Calculated properties

HSE06 predicts that trigonal La2Cu6P3 [P31m] has a density of states within about 0.4 eV of the Fermi level of 0.346 states/eV per atom. r²SCAN gives P substituting for N in Sr4In2N [I41/amd] (1 in 4) a density of states within about 0.4 eV of the Fermi level of 0.465 states/eV per atom.